Calculated properties

BEEF-vdW predicts that Cs3KAuCl3 [P4/mmm] has a modulus of rigidity (Hill average) of 5.92 GPa, a VRH Young's modulus of 15.09 GPa, a largest normal-mode wavenumber at the simulation cell's Brillouin-zone center of 110.3 cm-1, a mixing enthalpy with respect to Pm3̄m K₄AuCl₃ and Pm3̄m Cs₄AuCl₃ of 20.43 meV atom⁻¹, a polycrystalline Poisson's ratio ν (Hill average) of 0.275 and a longitudinal wave speed c_L in a polycrystal of 2.361 km s⁻¹.
r2SCAN+rVV10 gives S4 Sn1 Zr1 [P3m1, #156] (superlattice period 1 + 1) a computed VBM–CBM gap of 1.33 eV.